Calculated properties

According to RPBE + harmonic transition-state theory on rescaled rev-vdW-DF2 geometries and vibrations, B diffusion toward the bulk at the Al-terminated NiAl(100) surface (1.5 B atoms/nm², from the lowest-energy site within 2.15 Å below the surface to the lowest-energy site at a depth of 2.15–4.3 Å) (remark: not checked against measurements; a host atom moved far off its site; metastable, as a structure with a displaced host atom lies lower; run without spin, though it may be magnetic; a lower route may have been missed) has a base-10 logarithm of the rate constant in s⁻¹ at 200 °C of 3.8, a base-10 logarithm of the rate constant in s⁻¹ at 300 °C of 5.4 and a base-10 logarithm of the rate constant in s⁻¹ at 400 °C of 6.5. At the rev-vdW-DF2 + harmonic transition-state theory level, outward diffusion of N at the Si-terminated C49-TiSi2(021) surface (axes a < c < b, the most weakly bound atom of an adsorbed layer of 4.9 N atoms/nm² (4 per cell), with the others left on the surface, from its most stable site 2.37 to 4.73 Å deep to that up to 2.37 Å deep) (remark: not checked against measurements; the real surface would probably be partly covered by its own adatoms; a lower minimum on the inner side makes the barrier from there higher) shows a base-10 logarithm of the rate constant in s⁻¹ at 200 °C of -2.2, a base-10 logarithm of the rate constant in s⁻¹ at 300 °C of 0.5 and a base-10 logarithm of the rate constant in s⁻¹ at 400 °C of 2.4. At the r2SCAN+rVV10 + harmonic transition-state theory on rescaled rev-vdW-DF2 geometries and vibrations level, diffusion of subsurface O toward the Ru(10-11) surface (O coverage 10.6 atoms/nm² (7 per cell), most weakly bound atom moving from its most stable subsurface site (depth ≤ 2.15 Å) to its most stable surface site, the rest staying adsorbed) (remark: not checked against measurements; a host atom moved far off its site) shows a base-10 logarithm of the rate constant in s⁻¹ at 200 °C of 9.1, a base-10 logarithm of the rate constant in s⁻¹ at 300 °C of 9.8 and a base-10 logarithm of the rate constant in s⁻¹ at 400 °C of 10.3. At the transition-state theory on r2SCAN+rVV10 level, the reaction Si-O + H2 → Si-H + H-O of one molecule with one Si-O bond in Al2SiO5 glass (one typical bond, r = 1.61 Å, θ(Si–O–Si) = 144°, nearest neighbors of attacked Si: 4 O, of leaving O: 2 Si) (remark: not checked against measurements; a learned potential made the glass; other bonds change too; the search is unsure in glasses with a metal; no tunnelling or back reaction) shows an intrinsic rate constant at 400 °C with the molecule in place at the bond (log10 of the value in s⁻¹) of -9.3, a log₁₀ of the pseudo-first-order rate constant per bond in s⁻¹, in equilibrium with gas at 1 bar and 400 °C of -13.8, an intrinsic rate constant at 900 °C with the molecule in place at the bond (log10 of the value in s⁻¹) of -0.5 and a log₁₀ of the pseudo-first-order rate constant per bond in s⁻¹, in equilibrium with gas at 1 bar and 900 °C of -5.1. According to transition-state theory on r2SCAN+rVV10, the reaction Al-O + H2S → Al-SH + H-O of one molecule with one Al-O bond in LaAlO3 glass (attack on Al with 4 O ligands, at one bond of length 1.73 Å selected for a low TS, leaving O attached to 2 Al and 1 La at 114° and 138° relative to the bond) (remark: not checked against measurements; a learned potential made the glass; other bonds change too; may be several orders of magnitude too high; the search is unsure in glasses with a metal; the attacked bond doesn't fully break; no tunnelling or back reaction) has an intrinsic rate constant at 25 °C with the molecule in place at the bond (log10 of the value in s⁻¹) of 12.1. According to RPBE + harmonic transition-state theory on rescaled rev-vdW-DF2 geometries and vibrations, B diffusion toward the bulk at the Sc-terminated ScSi(010) surface (unit-cell axes c < a < b, B (1.7 nm⁻²), minimum-energy surface site to minimum-energy site at most 2.15 Å deep) (remark: not checked against measurements) has a base-10 logarithm of the rate constant in s⁻¹ at 200 °C of 7.1, a base-10 logarithm of the rate constant in s⁻¹ at 300 °C of 8.0 and a base-10 logarithm of the rate constant in s⁻¹ at 400 °C of 8.6.